With r2SCAN, we obtain for Ca2Hf7O16 [R-3] a shear modulus G of 99 GPa and a Young's modulus E of 254 GPa.
With r2SCAN, we obtain for LiMnSi [P4/nmm] a shear modulus G of 31 GPa and a Young's modulus E of 80 GPa.
Calculations on Sc2TiMnRh2 [P-3m1] with PBEsol yield a shear modulus G of 72 GPa and a Young's modulus E of 187 GPa.
With r²SCAN+U, we obtain for Cu2FeSc4AlO10 [P-6m2] a shear modulus G of 56 GPa and a Young's modulus E of 153 GPa.
With r²SCAN+U+rVV10, we obtain for Ni2Mo3O8 [P6_3mc] a shear modulus G of 61 GPa and a Young's modulus E of 165 GPa.
With r2SCAN, we obtain for MgPtF5 [P1] a shear modulus G of 12 GPa and a Young's modulus E of 29 GPa.
With r²SCAN+rVV10, we obtain for Mg2(CH2O2N)(BO3) [C2] a shear modulus G of 12 GPa and a Young's modulus E of 33 GPa.
Calculations on NiCoGeO4 [Imma] with r²SCAN+U yield a shear modulus G of 84 GPa and a Young's modulus E of 222 GPa.
Calculations on CoPdZn2 [Fm-3m] with r2SCAN yield a shear modulus G of 53 GPa and a Young's modulus E of 142 GPa.
With PBEsol, we obtain for LiTi2Fe2Rh4Ge3 [P-3m1] a shear modulus G of 83 GPa and a Young's modulus E of 221 GPa.
Calculations on Sc3Zr3Si2P4S24Cl [P1] with r²SCAN+rVV10 yield a shear modulus G of 10 GPa and a Young's modulus E of 26 GPa.
Calculations on Hf2Mn3Al [R-3m] with r2SCAN yield a shear modulus G of 89 GPa and a Young's modulus E of 204 GPa.
Calculations on ErCoGe [P6_3mc] with r2SCAN yield a shear modulus G of 62 GPa and a Young's modulus E of 152 GPa.
With r²SCAN+U+rVV10, we obtain for Mn2Si4O11 [P-1] a shear modulus G of 29 GPa and a Young's modulus E of 75 GPa.
With r2SCAN, we obtain for CuScS2 [P3m1] a shear modulus G of 41 GPa and a Young's modulus E of 107 GPa.
With r²SCAN+rVV10, we obtain for SrGa2BiAs [C2/m] a shear modulus G of 32 GPa and a Young's modulus E of 79 GPa.